Simulation summary

Task: estimate the HSE06 with independent particles result for BiCaF6 (R-3).
Answer: ε_∞ (HSE06-IPA) 2.32 and α at 193 nm based on the HSE06 electronic structure 33.60 per μm

Task: estimate the r2SCAN meta-GGA result for δ-tantalum(III) nitride (Fm-3m).
Answer: bulk modulus B 354 GPa
Experiment gives TaN (phase not stated) a bulk modulus of 288 GPa.

Q: What does r²SCAN with the gap of HSE06, with independent particles give for ordered In0.75Ga0.25Se (P3m1)?
A: The film k at 248 nm is 2.36 and the index of refraction of the film at 248 nm is 2.71.

Q: What does r2SCAN meta-GGA give for Al3La4I6 (P-31m)?
A: The net magnetic moment μ is 0.06 Bohr magnetons per atom.

Task: estimate the DD-r²SCANH with spin-orbit coupling result for Sn5Zr3O16 (Cmmm).
Answer: computed energy band gap 4.68 eV

Task: estimate the r²SCAN+rVV10 result for arsenious sulfide (As2S3) (P21).
Answer: shear modulus 7 GPa and Young's modulus 18 GPa
Experiment gives As2S3 (amorphous, glass) a shear modulus of 6.48 GPa and a Young's modulus of 16 GPa.

Q: What does r2SCAN meta-GGA give for LaCu2Ga8 (I4/mmm)?
A: The bulk modulus B is 85 GPa.

Q: What does r2SCAN meta-GGA give for Ti2AgLaO6 (R32)?
A: The net magnetic moment μ is 0.00 Bohr magnetons per atom.

Q: What does r²SCAN+rVV10 give for SnBaTl2Te4 (P-421c)?
A: The shear modulus is 11 GPa and the Young's modulus is 28 GPa.

Task: estimate the r2SCAN meta-GGA result for tantalum triselenide (TaSe3) (P21/m) (wavelength: 633, thickness: 10).
Answer: b* (yellowness/blueness) 2, chroma in the L*a*b* color space 2, planar-surface α_s 60 %, visible light transmission (VLT) at 10 nm film thickness 30 %, spectral bandwidth of optical hyperbolicity 0.00 eV and reflectance contrast between polarisations at 633 nm 22 points

Task: estimate the r2SCAN meta-GGA result for ScGaS3 (P61).
Answer: shear modulus 15 GPa and Young's modulus 37 GPa

Q: What does HSE06 hybrid DFT give for In2Se3 (Cm)?
A: The computed energy band gap is 1.01 eV.
In experiments on In2Se3 (α), the band gap is 1.2 eV.

Q: What does r2SCAN meta-GGA give for TiNaO2 (P63/mmc)?
A: The ρ is 4.00 g/cc, the formation energy ΔE_cp relative to the most competing phases is 13 meV per atom, the E_coh is 5.55 eV/atom and the DOS at the Fermi level is 0.28 per eV per atom.

Q: What does r2SCAN meta-GGA give for Ta3W2B12 (P6/mmm)?
A: The enthalpy of formation is -0.52 eV/atom.

Q: What does HSE06 hybrid DFT give for TlRbS2 (I4/mcm)?
A: The computed energy band gap is 2.36 eV.

Q: What does r2SCAN meta-GGA give for Au3Pt (I4/mmm)?
A: The shear modulus is 30 GPa and the Young's modulus is 85 GPa.